First-principles data

r2SCAN meta-GGA predicts that the (100) surface plane of TbZn₃ (Pnma) (top layer TbZn, then Zn) has a mean tensile surface stress (τ11 + τ22)/2 of 1.7 N/m.
r²SCAN+rVV10 with HSE06 band edges predicts that F on Se's site in Zn2TeSe (I-42d) (in the growth that favours it most) has a ΔHf (EF = E_VBM + Eg/2) of 1.48 eV.
HSE06 hybrid DFT gives the (170) surface plane of zirconium trisulfide (ZrS₃) (Cmcm) (top layer S, then S, Zr, S, S, S, S, Zr, S and Zr, from the bulk band edges) a CBM depth below vacuum of 4.5 eV.
r²SCAN with HSE06 band edges gives Re vacancy in Rb2Na3ReO6 (C2/m) (remark: further charges may be stable) a (-/2-) double acceptor level above the valence band of 2.84 eV and a (-/2-) double acceptor level below the conduction band of 0.70 eV.
r²SCAN+rVV10 predicts that BaSr₂Ni (Cmcm) has a minimum Ba–Ni interatomic distance of 2.97 angstrom and a minimum Sr–Ni interatomic distance of 3.18 angstrom.
r²SCAN with HSE06 band edges gives Si_S in olivine-type calcium thiosilicate (Wyckoff 8d, x = 0.17, y = 0.54, z = 0.27, optimal growth conditions for forming this defect) (remark: further charges may be stable) a ΔHf (EF = E_VBM + Eg/2) of 3.62 eV.
r2SCAN meta-GGA predicts that Ti migration by the interstitial mechanism in HfZrO4 (Pc) (ordered ferroelectric, charge +2, unpaired electrons: 2) (remark: r2SCAN's barrier changed by +0.37 eV from the smaller supercell to the larger, so it may not be converged in the cell's size; If the spin changes on the way, to 0 unpaired electrons, the barrier in r2SCAN could be as low as 2.49 eV; If the spin changes on the way, to 0 unpaired electrons, the barrier in HSE06 could be as low as 2.69 eV) has a migration barrier Em in the [1 0 0] direction of 2.76 eV, a diffusion barrier in the (0 1 0) plane (upper limit) of 3.00 eV and an upper bound on the 3D migration barrier of 3.30 eV.
HSE06 hybrid DFT predicts that Cd_U in Na₄CdU₃N₈ (R3̄m) has a (2-/3-) triple acceptor level above the valence band of 0.64 eV, a (2-/3-) triple acceptor level below the conduction band of 1.63 eV, a (3-/4-) transition level above the valence band of 0.99 eV and a (3-/4-) transition level below the conduction band of 1.28 eV.
r²SCAN+rVV10 predicts that the (110) surface plane of Ag₂FeSnSe₄ (Pmn2₁) (top layer Sn, then Se, from the bulk band edges) has an E_vac − E_VBM of 5.4 eV.
r²SCAN with HSE06 band edges predicts that V_Se in ordered BeTe₀.₆Se₀.₄ (I4̄m2) (under the most favorable growth conditions for the defect) has a ΔHf (EF = E_VBM + Eg/2) of 3.36 eV.
HSE06 hybrid DFT gives Sn_Ga-W_In in IGZO (InGaZnO₄) (P2/m) (ordered alloy) (remark: Sn_Ga–W_In(+3) can rearrange into a lower defect) a total magnetic moment in charge state +3 of 1 Bohr magnetons.
r²SCAN+rVV10 with HSE06 band edges gives Dy_Zn in leiteite zinc metaarsenite a ZPL energy for hole capture by the 0 charge state of 3.48 eV, a Franck-Condon shift dFC for capture of a hole by a center of charge 0 of 1.40 eV, a mean phonon energy Eph for capture of a hole by the 0 charge state of 41 meV, a classical activation barrier to radiationless hole capture at a centre of charge 0 of 0.77 eV, a peak photon energy emitted if hole capture by the 0 charge state is radiative of 2.08 eV and a photoluminescence linewidth at 300 K for recombination of a valence-band hole with the defect in charge state 0 of 0.70 eV.
r²SCAN+rVV10 with HSE06 band edges predicts that F on Se's site in MgZnSe2 (R3m) (site 3a at 0 0 0.62) (remark: further charges may be stable) has a ZPL energy for hole capture by the -1 charge state of 2.37 eV, a Franck-Condon shift dFC for capture of a hole by a center of charge -1 of 0.99 eV, a mean phonon energy Eph for capture of a hole by the -1 charge state of 24 meV, a lower bound to the Huang-Rhys S factor for hole capture at a centre in charge state -1 of 40.9, a classical activation barrier to radiationless hole capture at a centre of charge -1 of 0.48 eV and a peak photon energy emitted if hole capture by the -1 charge state is radiative of 1.38 eV.
r²SCAN with HSE06 band edges predicts that Hᵢ in BiCuW₂O₈ (P1̄) (under the most favorable growth conditions for the defect) has a ΔHf (EF = E_VBM + Eg/2) of 0.95 eV.
HSE06 hybrid DFT gives the (001) surface plane of Nb₂Ir₂InSb (I4̄2d) (top layer Nb₂InSb, then 2 Ir, from the bulk band edges) a CBM depth below vacuum of 3.6 eV.
r2SCAN meta-GGA gives the (213̄4) surface plane of Sc₆AsO₁₂ (R3̄) (top layer ScO₃, then Sc₄AsO₆) a Sc surface-atom displacement along the outward normal, referenced to the slab center of -0.19 angstrom.
r²SCAN with HSE06 band edges gives Co_Ge in barium digermanate (BaGe₂O₅) (Cmce) (crystallographic site 8f, atomic coordinates (0, 0.17, 0.82)) a no. of unpaired electrons for defect charge +1 of 2, a no. of unpaired electrons for defect charge 0 of 1, a no. of unpaired electrons for defect charge -1 of 0.00 and a no. of unpaired electrons for defect charge -2 of 3.
r²SCAN with HSE06 band edges predicts that V_O in YAG (yttrium aluminum garnet) (Ia3̄d) (remark: further charges may be stable) has a (2+/+) double donor level above the valence band of 3.55 eV, a (2+/+) double donor level below the conduction band of 2.70 eV, a (+/0) donor level above the valence band of 3.99 eV and a (+/0) donor level below the conduction band of 2.26 eV.
r2SCAN meta-GGA gives the (100) surface plane of Ta₃Al₂C (P4₁32) (top layer half a layer of TaC, then Al) a mean tensile surface stress (τ11 + τ22)/2 of 2.2 N/m.
r²SCAN+rVV10 gives the (201̄) surface plane of Ag₃SnSe₂S₂ (C2) (top layer S, then Ag) a work function of 6.2 eV.
r2SCAN meta-GGA predicts that the (001) surface plane of lanthanum pentaphosphide (LaP₅) (P2₁/m) (top layer La, then P, from the bulk band edges) has a CBM depth below vacuum of 3.2 eV.
HSE06 hybrid DFT gives the (001) surface plane of orthorhombic barium digermanide (top layer Ba, then 2 Ge, from the bulk band edges) a CBM depth below vacuum of 2.1 eV.
r2SCAN meta-GGA gives Zn on Ga's site next to Zn on Ga's site in zinc-blende GaAs (F-43m) a binding energy (Zn_Ga′ + Zn_Ga′ -> (Zn_Ga–Zn_Ga)′′, positive means attraction) of -0.29 eV.
r²SCAN+rVV10 with HSE06 band edges predicts that O_Si in orthorhombic inverse perovskite Sr₃SiO (remark: further charges may be stable) has a no. of unpaired electrons for defect charge +1 of 1 and a no. of unpaired electrons for defect charge 0 of 0.00.
r²SCAN+rVV10 with HSE06 band edges predicts that Ba₁₃Sn₈Si₆As₂₂ (I4̄2m) has a p-type doping limit above the VBM of -0.07 eV and a depth of the n-type pinning level below EC of -0.11 eV.
r²SCAN with HSE06 band edges predicts that Ho on Ag's site in Ag2ScInO4 (P-3m1) (remark: further charges may be stable; 4f levels left out) has a (2+/+) double donor level above the valence band of 1.97 eV, a (2+/+) double donor level below the conduction band of 0.21 eV, a (+/0) donor level above the valence band of 2.13 eV and a (+/0) donor level below the conduction band of 0.05 eV.
DD-RSH-CAM gives Si on Ga's site in Sr2GaNbO6 (I4/m) (remark: further charges may be stable) a (+/0) donor level above the valence band of 4.91 eV and a (+/0) donor level below the conduction band of 1.22 eV.
HSE06 hybrid DFT gives Hᵢ-Hᵢ in zircon-type hafnium orthosilicate a binding energy (Fermi energy at the valence band edge, positive means attraction) of -0.25 eV, a binding energy (Fermi energy at mid-gap, positive means attraction) of -0.25 eV, a binding energy (Fermi energy at the conduction band edge, positive means attraction) of 0.03 eV and a binding energy (neutral defects, positive means attraction) of 4.25 eV.
r2SCAN meta-GGA predicts that the (121) surface plane of YCrS₃ (Pnma) (top layer S (out of 3 S), then 2 S (out of 3 S) and S, from the bulk band edges) has an E_vac − E_VBM of 6.2 eV.
r²SCAN with HSE06 band edges predicts that Ge_Mg in chalcopyrite magnesium germanium arsenide has a ZPL energy for hole capture by the +1 charge state of 0.76 eV, a Franck-Condon shift dFC for capture of a hole by a center of charge +1 of 0.24 eV, a mean phonon energy Eph for capture of a hole by the +1 charge state of 22 meV, a lower bound to the Huang-Rhys S factor for hole capture at a centre in charge state +1 of 11.0, a classical activation barrier to radiationless hole capture at a centre of charge +1 of 0.27 eV and a peak photon energy emitted if hole capture by the +1 charge state is radiative of 0.52 eV.
r²SCAN+rVV10 gives tantalum diselenide (TaSe₂) (R3̄m) a monolayer thickness excluding van der Waals radii of 3.26 angstrom, a relaxation strain of the exfoliated layer of 0.3 %, an interlayer spacing in the crystal of 6.44 angstrom and a minimum interatomic separation between neighbouring layers of 3.75 angstrom.
r2SCAN meta-GGA predicts that the (011̄2) surface plane of Ni₃AuSi₆ (R3̄m) (top layer Si, then Si and NiSi) has a Si surface-atom displacement along the outward normal, referenced to the slab center of -0.40 angstrom.